MgZn2O3 in P3m1 by DFT-PBEsol -> arithmetic mean of the Voigt and Reuss shear moduli 42.39 GPa, modulus of elasticity (Hill average) 115.2 GPa, elastic stiffness c11 199.8 GPa, elastic stiffness c12 115.8 GPa, elastic stiffness c13 101.0 GPa
BiFe2LaO6 in R-3, #148 by PET-OMat-S (machine-learned potential) (remark: not the ground state) -> arithmetic mean of the Voigt and Reuss shear moduli 46.26 GPa, modulus of elasticity (Hill average) 123.0 GPa, elastic stiffness c11 208.8 GPa, elastic stiffness c12 101.3 GPa, elastic stiffness c13 74.65 GPa, elastic stiffness c33 172.4 GPa
HgGeSe in P2_1/m, #11 by PET-OMat-S (machine-learned potential) (remark: doubtful: it relaxed to a cell whose proportions differ from the given one's by over 8%) -> arithmetic mean of the Voigt and Reuss shear moduli 7.12 GPa, modulus of elasticity (Hill average) 18.25 GPa, ν_H 0.281, longitudinal wave velocity of the polycrystalline aggregate 1.847 km/s, transverse acoustic velocity v_T in polycrystalline form 1.020 km/s, θ_D from elastic constants 110.8 K
AlV3N in Cmcm, #63 by MACE-MPA-0 (machine-learned potential) -> arithmetic mean of the Voigt and Reuss shear moduli 67.81 GPa, modulus of elasticity (Hill average) 183.3 GPa, ν_H 0.351, longitudinal wave velocity of the polycrystalline aggregate 7.471 km/s, transverse acoustic velocity v_T in polycrystalline form 3.576 km/s, θ_D from elastic constants 521.0 K
Pd4VTi in C2/m, #12 by MACE-MPA-0 (machine-learned potential) -> arithmetic mean of the Voigt and Reuss shear moduli 54.70 GPa, modulus of elasticity (Hill average) 147.2 GPa, ν_H 0.346, longitudinal wave velocity of the polycrystalline aggregate 4.899 km/s, transverse acoustic velocity v_T in polycrystalline form 2.379 km/s, θ_D from elastic constants 322.6 K
Ni4InCo in Pm, #6 by PET-OMat-S (machine-learned potential) -> arithmetic mean of the Voigt and Reuss shear moduli 55.33 GPa, modulus of elasticity (Hill average) 148.7 GPa, ν_H 0.344, longitudinal wave velocity of the polycrystalline aggregate 5.058 km/s, transverse acoustic velocity v_T in polycrystalline form 2.465 km/s, θ_D from elastic constants 356.1 K
Rb3NaAu2Sb2 in Pm, on the lattice of K3NaAu2Sb2 by DFT-PBEsol -> arithmetic mean of the Voigt and Reuss shear moduli 9.35 GPa, modulus of elasticity (Hill average) 25.26 GPa, ν_H 0.350, longitudinal wave velocity of the polycrystalline aggregate 2.571 km/s, transverse acoustic velocity v_T in polycrystalline form 1.234 km/s
GeSnSTe in P2/m, #10 by PET-OMAD-S (machine-learned potential) -> arithmetic mean of the Voigt and Reuss shear moduli 26.43 GPa, modulus of elasticity (Hill average) 68.69 GPa, ν_H 0.299, longitudinal wave velocity of the polycrystalline aggregate 3.962 km/s, transverse acoustic velocity v_T in polycrystalline form 2.120 km/s, θ_D from elastic constants 241.8 K
ZnPt5Fe2 in I4/mmm, #139 by MACE-MPA-0 (machine-learned potential) -> arithmetic mean of the Voigt and Reuss shear moduli 73.82 GPa, modulus of elasticity (Hill average) 198.1 GPa, elastic stiffness c11 266.9 GPa, elastic stiffness c12 173.2 GPa, elastic stiffness c13 179.3 GPa, elastic stiffness c33 285.5 GPa
CuHfZr in I4mm, #107 by PET-OMat-S (machine-learned potential) -> arithmetic mean of the Voigt and Reuss shear moduli 47.15 GPa, modulus of elasticity (Hill average) 123.3 GPa, energy relative to the P4/nmm phase -2.30 meV atom⁻¹, ν_H 0.307, longitudinal wave velocity of the polycrystalline aggregate 4.184 km/s, transverse acoustic velocity v_T in polycrystalline form 2.208 km/s
HfZr2Cu in P4/mmm by PET-OMat-S (machine-learned potential) -> arithmetic mean of the Voigt and Reuss shear moduli 49.93 GPa, modulus of elasticity (Hill average) 129.2 GPa, elastic stiffness c11 170.8 GPa, elastic stiffness c12 64.90 GPa, elastic stiffness c13 81.81 GPa, elastic stiffness c33 142.9 GPa
TlZnAgPd in F-43m, #216 by PET-OMat-S (machine-learned potential) -> arithmetic mean of the Voigt and Reuss shear moduli 3.95 GPa, modulus of elasticity (Hill average) 11.67 GPa, elastic stiffness c11 84.51 GPa, elastic stiffness c12 82.83 GPa, elastic stiffness c44 9.53 GPa, ν_H 0.477
WZ InP by DFT-PBEsol -> arithmetic mean of the Voigt and Reuss shear moduli 31.91 GPa, modulus of elasticity (Hill average) 82.55 GPa, elastic stiffness c11 112.9 GPa, elastic stiffness c12 48.92 GPa, elastic stiffness c13 36.59 GPa; vs observed: InP (F-43m): shear modulus 33 GPa; InP (zincblende, F-43m): Young's modulus 92 GPa (single crystal, 300 K, any direction within (111) plane, derived from measured elastic constants, ultrasound velocity)
Mo2Cr4W in R-3m, #166 by MACE-MPA-0 (machine-learned potential) -> arithmetic mean of the Voigt and Reuss shear moduli 110.8 GPa, modulus of elasticity (Hill average) 294.4 GPa, elastic stiffness c11 431.8 GPa, elastic stiffness c12 206.4 GPa, elastic stiffness c13 225.8 GPa, elastic stiffness c33 397.2 GPa
Rb3RhH6 in Fm-3m by DFT-PBEsol -> arithmetic mean of the Voigt and Reuss shear moduli 15.17 GPa, modulus of elasticity (Hill average) 37.91 GPa, elastic stiffness c11 51.92 GPa, elastic stiffness c12 11.82 GPa, elastic stiffness c44 12.58 GPa
Al3In5PSb7 in Pmm2, #25 by PET-OMAD-S (machine-learned potential) -> arithmetic mean of the Voigt and Reuss shear moduli 21.88 GPa, modulus of elasticity (Hill average) 56.86 GPa, ν_H 0.299, estimated Vickers hardness (empirical correlation) 3.304 GPa, longitudinal wave velocity of the polycrystalline aggregate 3.858 km/s, transverse acoustic velocity v_T in polycrystalline form 2.065 km/s